Simulation summary

compound & space group & theory & remark & result & experiment \\
\hline
Pt$_3$Ca$_2$O$_8$ & C2/m, #12 & r2SCAN & - & highest phonon frequency 667 cm-1; highest longitudinal phonon frequency at gamma 665 cm-1; mean phonon frequency 375 cm-1; Debye temperature of the mean phonon frequency 720 K; widest phonon gap 48 cm-1; zero point energy 69.8 meV/atom & - \\
modified spinel dimagnesium silicate & - & r2SCAN & - & highest phonon frequency 1042 cm-1; highest longitudinal phonon frequency at gamma 1042 cm-1; mean phonon frequency 477 cm-1; Debye temperature of the mean phonon frequency 915 K; widest phonon gap 53 cm-1; zero point energy 88.7 meV/atom & Debye temperature = 888 K (β-phase, 298 K, from elastic constants, from room-temperature elastic moduli) \\
LiBrO$_4$·3H$_2$O & P6$_3$mc, #186 & r2SCAN+rVV10 & - & highest phonon frequency 3714 cm-1; highest longitudinal phonon frequency at gamma 3714 cm-1; mean phonon frequency 907 cm-1; Debye temperature of the mean phonon frequency 1740 K; widest phonon gap 1919 cm-1; zero point energy 168.7 meV/atom & - \\
Ca2Al2O5 & Ima2 & r2SCAN & - & highest phonon frequency 901 cm-1; highest longitudinal phonon frequency at gamma 901 cm-1; mean phonon frequency 404 cm-1; Debye temperature of the mean phonon frequency 774 K; widest phonon gap 0 cm-1; zero point energy 75.0 meV/atom & - \\
YSeF & P21/m & r2SCAN & - & highest phonon frequency 485 cm-1; mean phonon frequency 191 cm-1; Debye temperature of the mean phonon frequency 366 K; widest phonon gap 0 cm-1; zero point energy 35.4 meV/atom; isochoric specific heat at 298 K 0.367 J/(g K) & - \\
Co$_7$W & P-6m2, #187 & r2SCAN & - & highest phonon frequency 295 cm-1; mean phonon frequency 195 cm-1; Debye temperature of the mean phonon frequency 375 K; widest phonon gap 0 cm-1; zero point energy 36.3 meV/atom; isochoric specific heat at 298 K 0.309 J/(g K) & - \\
SbBO$_3$ & Cc, #9 & r2SCAN+rVV10 & - & highest phonon frequency 1410 cm-1; highest longitudinal phonon frequency at gamma 1409 cm-1; mean phonon frequency 488 cm-1; Debye temperature of the mean phonon frequency 937 K; widest phonon gap 232 cm-1; zero point energy 90.8 meV/atom & - \\
AuLi$_3$O$_3$ & P4$_2$/mnm, #136 & r2SCAN & - & highest phonon frequency 686 cm-1; highest longitudinal phonon frequency at gamma 686 cm-1; mean phonon frequency 388 cm-1; Debye temperature of the mean phonon frequency 745 K; widest phonon gap 26 cm-1; zero point energy 72.2 meV/atom & - \\
Al$_2$GaTe$_3$ & C2/m, #12 & r2SCAN+rVV10 & - & highest phonon frequency 422 cm-1; mean phonon frequency 168 cm-1; Debye temperature of the mean phonon frequency 322 K; widest phonon gap 40 cm-1; zero point energy 31.3 meV/atom; isochoric specific heat at 298 K 0.275 J/(g K) & - \\
PrKTe$_4$ & P4/nbm, #125 & r2SCAN+rVV10 & - & highest phonon frequency 181 cm-1; mean phonon frequency 98 cm-1; Debye temperature of the mean phonon frequency 188 K; widest phonon gap 18 cm-1; zero point energy 18.2 meV/atom; isochoric specific heat at 298 K 0.212 J/(g K) & - \\
Tl$_2$SiSe$_3$ & P-1, #2 & r2SCAN+rVV10 & - & highest phonon frequency 467 cm-1; highest longitudinal phonon frequency at gamma 467 cm-1; mean phonon frequency 137 cm-1; Debye temperature of the mean phonon frequency 262 K; widest phonon gap 80 cm-1; zero point energy 25.4 meV/atom & - \\
MoW$_2$Te$_4$Se$_2$ & P3m1, #156 & r2SCAN+rVV10 & has imaginary modes; may be too low, without LO-TO splitting & highest phonon frequency 337 cm-1 & - \\